Simulation summary

PtN2O2 (R-3m) | rSCAN (remark: doubtful: it includes the strain energy of another functional's geometry) | formation energy: -0.3 eV per atom